Computed values

formula & system & method & remark & shortest Sn-Mo distance from the solute [Å] & shortest Sn-Ta distance from the solute [Å] & Bader charge of the Sn solute [e] & Voronoi volume of the Sn solute [Å³] \\
\hline
Sn at the coincidence interface of Mo(110) with Ta-terminated WC-type TaN(0001) & most stable site, one solute atom per 1.05 nm², matched at 15:14 surface cells, rotated by 0.4°, TaN strained by 1.4% and -0.7% & r²SCAN & an idealized interface, with no sites tried inside the TaN & 2.77 & 2.79 & -0.34 & 17.1 \\